Calculated properties

LAK on r²SCAN geometries predicts that a Zn atom (bonded to 5 O; 3.65 Å from the defect) at interstitial H (charge +1; as a hydroxyl; nearest metals Ga at 2.4 Å, Ga at 2.4 Å, In at 2.9 Å, In at 3.1 Å and Ga at 3.1 Å) in amorphous mixed oxide of indium, gallium and zinc in the atomic proportions 2:2:1 (remark: such values missed their lab check; a learned potential made the glass) has a ⁶⁷Zn quadrupolar coupling constant C_Q of 22.4 MHz. CCSD(T)-corrected RPA+rSE//r²SCAN+rVV10 gives EtSH adsorbed on β-Si3N4(0001) with 6.0 NH2 and 6.0 NH per nm² (associative (non-dissociative) adsorption at 0.67 nm⁻²) (remark: not checked against measurements) an E$_{ads}$ (negative for stable adsorption) of -0.37 eV. HSE06 on r²SCAN geometries gives an O atom (bonded to 3 In and 1 Zn; 2.81 Å from the defect) at interstitial H (charge -1; as a hydroxyl; nearest metals Ga at 2.4 Å, Ga at 2.5 Å, In at 2.6 Å, Zn at 3.0 Å and In at 3.1 Å) in amorphous In-Ga-Zn oxide (In:Ga:Zn = 5:1:3) (remark: such values missed their lab check; a learned potential made the glass; it may ionize in a larger cell; metals trap two of the electrons, and in HSE06 such forms are almost never as stable as charge +1; includes a lasting rearrangement of the glass) a NQCC C_Q for ¹⁷O of 2.67 MHz. HSE06 on r²SCAN geometries gives an O atom (bonded to 1 Ga and 2 Zn; 2.40 Å from the defect) at interstitial H (charge +1; as a hydroxyl; nearest metals Ga at 2.4 Å, Zn at 2.6 Å, Zn at 2.8 Å, Ga at 2.8 Å and In at 3.0 Å) in amorphous mixed oxide of indium, gallium and zinc in the atomic proportions 1:1:2 (remark: such values missed their lab check; a learned potential made the glass) a NQCC C_Q for ¹⁷O of 5.41 MHz. DD-PBE0 on HSE06 geometries predicts that Hf$_\text{In}$–V$_\text{In}$ in monoclinic IGZO (space group P2/m) (Ga and Zn ordered in rows, charge -1, spin 1/2, on the In site with 6 O at a mean 2.19 Å and the In site with 6 O at a mean 2.19 Å, about C1 symmetry, nucleus: In with 6 O at 2.14 to 2.22 Å, 5.07 Å from the atom with the most spin) (remark: the sign means little, as η is near 1) has a ¹¹⁵In nuclear quadrupole coupling constant of 157 MHz. ωB97M-V/SMD//B3LYP-D4 with no outer waters predicts that the monocation [Ru(C$_4$H$_4$O$_6$)(H$_2$O)$_4$]⁺ in water solution (octahedral, doublet, ligand bound by 1 alcohol O and 1 carboxyl O, protonated at alcohol O and carboxyl O; ligand, in any protonation state: L-tartrate) has a HOMO energy level (E$_{HOMO}$) of -9.206 eV, a LUMO energy level (E$_{LUMO}$, potentially a diffuse state) of -0.660 eV, a ΔG$_{solv}$ (implicit solvent) of -448.6 kJ/mol and a dipole moment μ about the centre of mass of 17.61 D. PBEsol ΔSCF on r²SCAN geometries gives a W atom (bonded to 1 O at 2.06 Å and 10 W at 2.69 to 3.25 Å; bonded to the added O; 4.4 Å into the electrode from the electrode's outer plane) at interstitial O (3.3 Å into the electrode from the electrode's outer plane) in a stack of a-Al$_2$O$_3$ between two W(110) contacts (6.2 extra O/nm²) (remark: atoms' shifts narrowly missed their lab check; one small model of the interface; the stack has a lower, rebuilt form) a XPS binding-energy shift of W 4f from the same atom's defect-free value of 0.19 eV, an initial-state part of the defect-induced W 4f BE shift (same atom, with vs. without the defect) of 0.26 eV and a final-state (screening) contribution to the W 4f binding energy shift relative to the same atom in the defect-free structure of -0.07 eV. HSE06 on r²SCAN+rVV10 geometries predicts that calcium-doped ZrO$_2$ in the polar Pca2_1 phase, Ca on 3.12% of cation sites with compensating V_O on 1.56% of O sites ((001)-oriented film at +1% epitaxial strain, biaxial, one Zr$_{31}$CaO$_{63}$ special quasirandom structure, uniform switching through the t-phase) (remark: not checked against measurements) has a ΔE$_{sw}$ (switching barrier) of 30.2 meV per formula unit.